Computed values

[r²SCAN] NbNiAs (Pnma), (001) surface, 14.4 Å film: γ_surf = 1.83 J/m^2
[GGA-PBEsol] CaCuAl (100) (Pnma), film 3.5 angstroms in thickness: γ_surf = 1.04 J/m^2
[GGA-PBEsol] hexagonal holmia (0001), film 11.5 angstroms in thickness (remark: not the ground state): γ_surf = 0.90 J/m^2
[PET-MAD-S 1.6 (machine-learned potential)] K2Li2ThS4 (010) (C2/m), film 4.1 angstroms in thickness: γ_surf = 0.52 J/m^2
[r²SCAN] Tl4InBr5 (110) (I4/m), film 14.6 angstroms in thickness: γ_surf = 0.12 J/m^2
[WC] Ga2Al2BAs5 (11-20) (R3m), film 3.9 angstroms in thickness (remark: doubtful: it includes the strain energy of another functional's geometry): γ_surf = 0.56 J/m^2
[rVV10] Ta4SiSe8 (F-43m), (001) surface, 5.2 Å film (remark: doubtful: it includes the strain energy of another functional's geometry): γ_surf = 0.48 J/m^2
[r2SCAN+D3(BJ)-ATM] Ti3Mo5 (010) (C2/m), film 11.2 angstroms in thickness: γ_surf = 2.77 J/m^2
[LDA] Ni4ZnAl (100) (C2/m), film 11.5 angstroms in thickness (remark: doubtful: it includes the strain energy of another functional's geometry): γ_surf = 2.74 J/m^2
[HSE] zinc-blende lithium chloride (110), film 11.5 angstroms in thickness: γ_surf = 0.22 J/m^2
[LDA] Li4SrAs2 (11-20) (R-3m), film 8.7 angstroms in thickness: γ_surf = 0.88 J/m^2
[PET-OMat-S (machine-learned potential)] CaMgAu4In2 (11-20) (R-3m), film 4.8 angstroms in thickness: γ_surf = 0.59 J/m^2